Q: What does PET-OMat-S (machine-learned potential) give for monoclinic Ge₅Si₇ (Cm, #8)?
A: The bulk modulus is 73 GPa.

Task: estimate the DFT (PBEsol) result for rhombohedral Zr₃C₂ (R3̄c, #167).
Answer: bulk modulus 185 GPa

Q: What does DFT (PBEsol) give for Cs2InAlBrCl5 (I4mm)?
A: The volume is 30.5 Å³/atom.

Q: What does PET-OMAD-S (machine-learned potential) give for Pd6ZnHg (P-6m2)?
A: The formation energy is -0.22 eV/atom.

Q: What does r2SCAN meta-GGA give for a neutral molybdenum-site vacancy in tetragonal MoWO₆ (P4mm, #99) (32 atoms/cell) (remark: doubtful: the moment doesn't fit the electron count, so bands are partly filled on this k-mesh)?
A: The net spin moment of the cell is 0.814 μB and the largest spin moment on one atom is 0.111 μB.

Task: estimate the r2SCAN meta-GGA result for neutral copper in an interstitial position in tetragonal BiGa₂Se₄ (P4/nnc, #126) (28 atoms/cell).
Answer: largest shift of a host atom 0.145 Å

Task: estimate the MACE-MPA-0 (machine-learned potential) result for substitutional iron on the copper site in fluorite-type CuAl₂ (Fm3̄m, #225) (1 in every 8 substituted).
Answer: substitution energy 0.19 eV

Q: What does PBEsol+D3(BJ) give for a thin film exposing the (101̄0) face of BiNa₃ (~9 Å thick, outermost Na replaced by K)?
A: The calculated band gap is 0.00 eV.

Task: estimate the DFT (PBE) result for rhombohedral NbTaLiNaO₆ (R3, #146).
Answer: calculated band gap 3.28 eV

Q: What does DFT (PBE) give for oP10-CrB₄?
A: The formation energy is -0.31 eV/atom.

Task: estimate the DFT-LDA result for LaScYSbO6 (R3).
Answer: calculated band gap 2.93 eV

Task: estimate the EAM (force field) result for a (001)-oriented surface of cubic Ag (Fm3̄m, #225) (8.1 Å thick layer).
Answer: surface energy 0.98 J/m2
Experiment gives Ag (Fm-3m) a mean surface energy of 1.13 J/m².

Q: What does DFT (PBE) give for a 2D sheet of Sn₃Pb₂SrO₆ (remark: doubtful)?
A: The electron affinity is 1.31 eV.

Task: estimate the DFT (PBE) result for Si substituting for Sb in a sheet of BiSbSeTe2 (1 in 4) (remark: doubtful: the moment doesn't fit the electron count, so bands are partly filled on this k-mesh).
Answer: calculated gap between filled and empty levels 0.000 eV

Task: estimate the DFT (PBEsol) result for a (112̄0)-oriented surface of trigonal SnSi₃C₄ (P3m1, #156) (6.4 Å thick layer).
Answer: electron affinity 4.56 eV

Q: What does DFT (PBE) give for rock-salt CdO?
A: The lattice constant a is 4.779 Å, the density is 7.815 g/cm³, the mean distance to the nearest neighbour is 2.389 Å and the shortest distance between two atoms is 2.389 Å.
Experiment gives it a = 4.695 Å (298 K) and a density of 8.15 g/cm³ (rock-salt).

Task: estimate the r2SCAN meta-GGA result for Pd4Se (P-421c).
Answer: lattice constant a 5.278 Å, lattice constant c 5.696 Å, density 10.56 g/cm³, mean distance to the nearest neighbour 2.472 Å and shortest distance between two atoms 2.472 Å
Experimentally, it has a = 5.232, c = 5.647 Å (tetragonal) and a density of 10.74 g/cm³ (pycnometry).

Task: estimate the DFT (PBE) result for monoclinic Ta₂LuYO₈ (P2, #3).
Answer: density 8.342 g/cm³, mean distance to the nearest neighbour 1.984 Å, lattice constant a 5.113 Å, lattice constant b 5.573 Å, lattice constant c 5.294 Å and β of the conventional cell 95.87 °

Task: estimate the DFT (PBE) result for monoclinic NiPdSi₂ (P2₁/m, #11) (remark: doubtful: it includes the strain energy of another functional's geometry).
Answer: formation energy -0.44 eV/atom

Q: What does DFT (PBEsol) give for HfZr5 (P6/mmm)?
A: The density of states within about 0.4 eV of the Fermi level is 0.960 states/eV per atom and the energy of mixing from Zr and Hf in the P6/mmm structure is -19.87 meV/atom.

Q: What does DFT-LDA give for Nb2CO (P-62m)?
A: The lattice constant a is 5.220 Å and the lattice constant c is 5.813 Å.

Task: estimate the r2SCAN meta-GGA result for a (010)-oriented surface of orthorhombic Al₃CuPtTi (Amm2, #38) (3.7 Å thick layer).
Answer: density of states within about 0.2 eV of the Fermi level 0.628 states/eV per atom

Q: What does r2SCAN meta-GGA give for triclinic Zr₃HfSr₂Ba₂O₁₂ (P1̄, #2)?
A: The mean distance from Zr to its 6 nearest neighbours is 2.102 Å.

Task: estimate the PBE0@PBE result for a thin film exposing the (112̄0) face of KO₃Br (~12 Å thick, outermost O replaced by S).
Answer: ionization energy 7.62 eV

Task: estimate the r2SCAN+rVV10 result for hexagonal Pt₄PdSr (P6̄m2, #187) (remark: doubtful: it includes the strain energy of another functional's geometry).
Answer: energy of mixing from SrPt5 and SrPd5 in the P6/mmm structure -34.86 meV/atom

Q: What does PET-MAD-S 1.6 (machine-learned potential) give for a neutral In vacancy in CuAgIn2S4 (P-4m2) (32-atom cell, from the pure elements)?
A: The formation energy is 3.70 eV.

Task: estimate the HSE06@PBE result for a (110)-oriented surface of cubic LiNaSe (F4̄3m, #216) (18.4 Å thick layer) (remark: doubtful: the cells may differ in a second way, such as a distortion that only some of them made, so their differences needn't come from the stated change).
Answer: calculated smallest direct gap 3.096 eV

Task: estimate the RPBE result for a 2D sheet of TiAsCl (remark: doubtful).
Answer: electron affinity 4.25 eV

Q: What does rev-vdW-DF2 give for substitutional tellurium on the sulfur site (site 2 of 4) in hexagonal SnW₂NbS₈ (P6̄m2, #187) (1 in every 24 substituted)?
A: The substitution energy is 1.33 eV.

Q: What does PW91 give for a (101̄0)-oriented surface of trigonal SiAl₂ (P3̄m1, #164) (17.2 Å thick layer)?
A: The work function is 4.21 eV.

Q: What does DFT (PBEsol) give for Na2Li2ScNbN4 (Pm)?
A: The mean electron effective mass is 0.42 m_e.

Q: What does PBE+D3(BJ) give for a (112̄0)-oriented surface of trigonal ZnMgO₂ (P3m1, #156) (9.9 Å thick layer)?
A: The ionization energy is 5.78 eV.